DFT results

| formula | symmetry | case | functional | remark | result |
|---|---|---|---|---|---|
| orthorhombic germanium disulfide | No. 43 | substitutional Sb on the Ge site, 16b site (0.12, 0.11, 0.27), under growth conditions most favorable to the defect | r2SCAN+rVV10 with HSE06 band edges | - | formation energy at the VBM for charge state +1 -0.39 eV; formation energy at the VBM for charge state 0 1.31 eV; formation energy at the VBM for charge state -1 3.38 eV |
| theta-aluminum oxide | No. 12 | O interstitial | r2SCAN with HSE06 band edges | further charges may be stable | zero-phonon energy for electron capture at a centre of charge 0 3.37 eV; relaxation energy for electron capture in charge state 0 3.01 eV; average phonon energy for electron capture in charge state 0 94 meV; lower bound on the Huang–Rhys factor S for electron capture in charge state 0 31.9; classical energy barrier to non-radiative electron capture by the defect in charge state 0 0.01 eV |